Task: estimate the HSE06 on r2SCAN+rVV10 geometries result for a free-standing (110) film of 4 cation layers cut from rutile (P42/mnm) TiO2 (2×1 cell, with 1 × (3 O replaced by 2 N) on each face per 38 Å² cell) (remark: not checked against measurements; these methods wrongly put other TiO2 phases below rutile).
Answer: energy of formation from bulk rutile (P42/mnm), free NH3 and free H2O at 0 K 706.5 meV per cation